We ran PBEsol ΔSCF on r2SCAN+rVV10 geometries on an N atom (in C8H24N4Ta; bonded to 2 C and Ta; accepting an H bond from O; one of 4 alike) of reacted Ta(NMe2)5 (split into C8H24N4Ta (on O) and C2H6N (on Si)) on dried amorphous SiO2, with strained, exposed Si and 1.4 free OH per nm² (coverage 0.69 per nm²) (remark: its lab check passed, but had no case like this; one small patch, and a learned potential made the glass; the surface is metastable, as it has a lower form; other products may be lower) and found that its N 1s XPS peak position on a binding-energy scale zeroed at the adsorbate-free surface's vacuum level and calibrated with one measured line is 403.62 eV. We ran PBEsol ΔSCF on r2SCAN+rVV10 geometries on an N atom (bonded to H and 2 C) of gaseous pyrrolidine (isolated molecule) and found that its N 1s ionization potential (IP, relative to vacuum, aligned to one experimental line) is 404.65 eV and its ΔBE(N 1s) vs. gas-phase NH3 (reference N bonded to 3 H) is -0.87 eV. When an N atom (in C9H24HfN3; bonded to 2 C and Hf, and to Si of the surface; N-C 1.50 to 1.51 Å, N-Hf 2.21 Å, N-surface Si 1.96 Å) of the adsorbed product of the step Hf(NEtMe)4 → Hf(NEtMe)3* + NEtMe* on bare β-Si3N4(0001) (coverage 0.67 per nm²) is calculated with HSE06 ΔSCF on r2SCAN+rVV10 geometries (remark: its lab check passed, but had no case like this; the surface is metastable, as it has a lower form; the product may have lower forms), the N 1s XPS peak position on a binding-energy scale zeroed at the adsorbate-free surface's vacuum level and calibrated with one measured line is 405.94 eV and the N 1s binding energy shift relative to the substrate peak is 3.29 eV. When an N atom (bonded to 3 F, and to Ni of the surface) of intact adsorbed NF3 on bare NiSi(010), in the setting Pnma, whose b is the shortest axis (coverage 0.89 per nm²) is calculated with RPBE ΔSCF on r2SCAN+rVV10 geometries (remark: its lab check passed, but had no case like this; the thin slab distorts; the surface is metastable, as it has a lower form; at best metastable, as a reacted form is lower), the binding energy of the N 1s photoemission line (zero at the Fermi level, calibrated using one measured line) is 405.01 eV. When an N atom (bonded to 2 H and C, and to Ru of the surface) of intact adsorbed MeNH2 on bare, unpassivated (110) RuAl (coverage 1.00 per nm²) is calculated with PBEsol ΔSCF on r2SCAN+rVV10 geometries (remark: its lab check passed, but had no case like this), the binding energy of the N 1s photoemission line (zero at the Fermi level, calibrated using one measured line) is 400.11 eV. We ran HSE06 ΔSCF on r2SCAN+rVV10 geometries on an N atom (bonded to 2 C and Hf) of intact adsorbed HfCp(NMe2)3 on clean a-InGaZnO4 slab (coverage 0.86 per nm²) (remark: its lab check passed, but had no case like this; one small patch, and a learned potential made the glass) and found that its N 1s XPS peak position on a binding-energy scale zeroed at the adsorbate-free surface's vacuum level and calibrated with one measured line is 403.30 eV. We ran RPBE ΔSCF on r2SCAN+rVV10 geometries on an N atom (bonded to H and C) of gaseous isocyanic acid (HNCO) (isolated molecule) and found that its N 1s ionization potential (IP, relative to vacuum, aligned to one experimental line) is 406.30 eV and its ΔBE(N 1s) vs. gas-phase NH3 (reference N bonded to 3 H) is 0.78 eV. We ran HSE06 ΔSCF on r2SCAN+rVV10 geometries on a surface N atom (bonded to 3 H and Hf; donating an H bond to O; 0.9 Å above the adsorbate-free surface's top heavy atom) beside reacted acetylacetone (enol) (split into C5H7O2 (on Hf) and H (on N)) on aminated monoclinic HfO2(001), with 3.8 bridging NH2 and 3.8 bridging OH per nm² (coverage 0.95 per nm²) (remark: its lab check passed, but had no case like this; the surface is metastable, as it has a lower form; other products may be lower) and found that its N 1s XPS peak position on a binding-energy scale zeroed at the adsorbate-free surface's vacuum level and calibrated with one measured line is 405.08 eV.